Measurements on NiNb2O6 (columbite-type orthorhombic, Pbcn) find a band gap of 2.2 eV. According to RS-DDH, nickel niobate (NiNb₂O₆) (space group C2/m) has a calculated band gap of 4.05 eV.

According to DFT-r2SCAN, TaIrSi (space group F-43m) (uniaxial strain ∥ [111]: -3%) has a calculated band gap of 0.91 eV.

According to DFT-HSE06, InBPSb (space group R3m) has a volume of 21.2 Å³/atom.

At the DFT-r2SCAN level, Fr₄BiAsP₄ (space group Fmm2) shows a formation energy of -0.47 eV/atom.

At the PET-OMAD-S (machine-learned potential) level, La3Ga (space group I4/mmm) shows a volume of 28.2 Å³/atom.

According to EAM (force field), Ti₂PtAl₃ (space group R-3m) (remark: doubtful: it relaxed to a cell whose proportions differ from the given one's by over 8%) has a lowest optical phonon at the zone centre (negative if imaginary) of -63.12 cm⁻¹.

At the GW (G0W0@r2SCAN) level, Au2ZnSiTe4 (space group I-4) shows a calculated smallest direct gap of 0.568 eV.

According to r2SCAN+D3(BJ)-ATM, BeZn4Se5 (space group R3m) has a hole mass (harmonic mean over directions) of 0.330 m_e.